1. CaAl2B2O7 [R32, #155], Zn(Al) defect, 1 in every 8 substituted: PBEsol+U net spin moment of the cell 1 μB, largest spin moment on one atom 0.345 μB
2. K5AuCl4 [C2/m, #12], Sr(K) defect (next to 6 Cl), 1 in every 25 substituted: r2SCAN (remark: doubtful) net spin moment of the cell 0.497 μB, largest spin moment on one atom 0.018 μB
3. SrSnF6 [R-3], neutral Sr vacancy, 32-atom cell: PBEsol net spin moment of the cell 2 μB, largest spin moment on one atom 0.240 μB
4. AgSe3I [Pmna], Br substituting for Se (3-fold site), 1 in 24: LDA net spin moment of the cell 1 μB, largest spin moment on one atom 0.543 μB
5. cubic BaFeO3 [Pm-3m], Mn substituting for Fe, 1 in 7: r2SCAN net spin moment of the cell 27 μB
6. RbInMo2O8 [P-3m1], F substituting for O (1-fold site), 1 in 24: PBEsol net spin moment of the cell 1 μB
7. Mg4HfSnO8 [F-43m, #216], neutral V(Mg) defect, 28-atom simulation cell: r2SCAN net spin moment of the cell 2 μB, largest spin moment on one atom 0.430 μB
8. ScVO4 [C2/c, #15], Hf(Sc) defect, 1 in every 4 substituted: r2SCAN net spin moment of the cell 0.999 μB, largest spin moment on one atom 0.470 μB
9. wolframite InTaO4 [P2/c, #13], Pd(Ta) defect, 1 in every 4 substituted: MS-B86bl net spin moment of the cell 1 μB, largest spin moment on one atom 0.266 μB
10. Ga2SeTe2 [Cc, #9], As(Se) defect, 1 in every 6 substituted: PBEsol+D3 net spin moment of the cell 0.999 μB, largest spin moment on one atom 0.273 μB
11. AgInTe2 [I-42d, #122], Pb(In) defect, 1 in every 8 substituted: SCAN+rVV10 (remark: doubtful: the moment doesn't fit the electron count, so bands are partly filled on this k-mesh) net spin moment of the cell 0.502 μB, largest spin moment on one atom 0.065 μB
12. galena (PbS) [Fm-3m, #225], Mn(Pb) defect, 1 in every 16 substituted: PBEsol net spin moment of the cell 5 μB, largest spin moment on one atom 4.183 μB